crystal, symmetry, case, functional, remark, result
W5MoAl2, P-4m2, -, GGA-PBEsol, -, density of states within about 0.4 eV of the Fermi level 0.398 states/eV per atom
HfTaSe, P4/nmm, -, r²SCAN+D3(BJ)-ATM, -, density of states within about 0.4 eV of the Fermi level 0.529 states/eV per atom
HfTi2C, Cmmm, "neutral point defect V_{Hf}, 36-site supercell", HSE06, -, density of states within about 0.4 eV of the Fermi level 0.598 states/eV per atom
VFe2S4, Cm, -, BLYP, "doubtful: a missing or small moment may come from starting with too little spin, or none", density of states within about 0.4 eV of the Fermi level 0.817 states/eV per atom; energy of mixing from V3S4 and Fe3S4 in the C2/m structure 20.04 meV/atom